Ga2ZnBa5 in #140; r²SCAN; magnetic moment at the Zn site -0.34 μ_B
C11H8FeN4O7 in #2; r2SCAN+rVV10; magnetic moment at the Fe site 3.55 μ_B
WFr2F7 in #15; r2SCAN+U; magnetic moment at the W site 0.46 μ_B
CrCoCs2S4 in #70; r2SCAN+rVV10; magnetic moment at the Co site 2.15 μ_B; magnetic moment at the Cr site -1.67 μ_B; magnetic moment at the S site 0.11 μ_B